Compound; Symmetry; Case; expt.; Theory; Result
Th2Cu2Au; P4/mbm; -; -; r²SCAN; "density 12.17 g/cm³; energy above competing phases 54 meV/atom; cohesive energy 4.93 eV/atom; states at Fermi level 0.79 per eV per atom"
La3AsS3; P213; -; -; r²SCAN; "density 5.59 g/cm³; energy above competing phases 1 meV/atom; cohesive energy 5.68 eV/atom"
SrLaNi8B2; P6/mmm; -; -; r²SCAN; "density 7.76 g/cm³; energy above competing phases 1 meV/atom; cohesive energy 4.91 eV/atom; states at Fermi level 0.31 per eV per atom"
Pd2S3; Pmmn; -; -; r²SCAN+rVV10; "density 4.84 g/cm³; energy above competing phases 88 meV/atom; cohesive energy 3.91 eV/atom"
YTa2N4; Pnma; -; -; r²SCAN; "density 10.26 g/cm³; energy above competing phases 75 meV/atom; cohesive energy 7.07 eV/atom; states at Fermi level 0.28 per eV per atom"
Mn3(PO4)2; P21/c; -; Mn3(PO4)2 (phase not stated): density 3.798 g/cm³ (X-ray cell); r²SCAN+U; "density 3.75 g/cm³; energy above competing phases -24 meV/atom"
GdHI2; P63/mmc; -; -; r²SCAN+rVV10; "density 6.33 g/cm³; energy above competing phases -93 meV/atom; cohesive energy 3.77 eV/atom"
Li6Si; R-3m; -; -; r²SCAN; "density 0.99 g/cm³; energy above competing phases 23 meV/atom; cohesive energy 2.17 eV/atom; states at Fermi level 0.26 per eV per atom"
In6Se7; P21/m; -; -; r²SCAN+rVV10; "density 6.16 g/cm³; energy above competing phases 16 meV/atom; cohesive energy 3.32 eV/atom"
Ag2InAlO4; P2/m; -; -; r²SCAN; "density 6.83 g/cm³; energy above competing phases 56 meV/atom; cohesive energy 4.54 eV/atom"
AgCuCdSiSe4; I-4; -; -; r²SCAN+rVV10; "density 5.53 g/cm³; energy above competing phases 18 meV/atom; cohesive energy 3.46 eV/atom"
La3PtCl3; I4132; -; -; r²SCAN+rVV10; "density 5.63 g/cm³; energy above competing phases 15 meV/atom; cohesive energy 5.28 eV/atom; states at Fermi level 0.59 per eV per atom"
ScTiP; P4/nmm; -; -; r²SCAN+rVV10; "density 4.15 g/cm³; energy above competing phases -44 meV/atom; cohesive energy 5.49 eV/atom; states at Fermi level 0.66 per eV per atom"
KInTe2; I4/mcm; -; -; r²SCAN+rVV10; "density 4.99 g/cm³; energy above competing phases -91 meV/atom; cohesive energy 3.01 eV/atom"
LuVO3 perovskite; -; -; -; r²SCAN+U; "density 8.31 g/cm³; energy above competing phases -21 meV/atom"
Ga2AsSe; P4/mmm; -; -; PBEsol; "density 6.36 g/cm³; energy above competing phases 180 meV/atom; states at Fermi level 0.26 per eV per atom"
K3Os2O8; C2/m; -; -; r²SCAN; "density 4.70 g/cm³; energy above competing phases 24 meV/atom; cohesive energy 4.66 eV/atom; states at Fermi level 0.48 per eV per atom"
NiAsS; P213; -; density 5.9 g/cm³ (gersdorffite, average for mineral); r²SCAN; "density 6.02 g/cm³; energy above competing phases -21 meV/atom; cohesive energy 3.87 eV/atom; states at Fermi level 0.50 per eV per atom"
Ge7F16; Cc; -; -; r²SCAN; "density 3.88 g/cm³; energy above competing phases 3 meV/atom; cohesive energy 4.07 eV/atom"
CuCdAlTe3; Cm; -; -; r²SCAN; "density 5.44 g/cm³; energy above competing phases 17 meV/atom; cohesive energy 3.02 eV/atom"
Al2Sn2O7; C2/c; -; -; r²SCAN; "density 4.72 g/cm³; energy above competing phases 157 meV/atom; cohesive energy 5.42 eV/atom"
Zr3BeP2; Pnma; -; -; r²SCAN; "density 5.92 g/cm³; energy above competing phases 22 meV/atom; cohesive energy 5.80 eV/atom; states at Fermi level 0.30 per eV per atom"
Ta3As; P42/nbc; spin polarization neglected; -; r²SCAN; "density 14.97 g/cm³; cohesive energy 7.09 eV/atom; states at Fermi level 0.473 per eV per atom"
Re2FeGe; I-4m2; -; -; r²SCAN; "density 15.07 g/cm³; energy above competing phases 302 meV/atom; cohesive energy 5.63 eV/atom; states at Fermi level 0.70 per eV per atom"